BaSrAu₄Al₂Sn₂ (space group Imma)
functional: PBEsol
energy of mixing from BaAu2AlSn and SrAu2AlSn in the P4/nmm structure: 0.029 meV/atom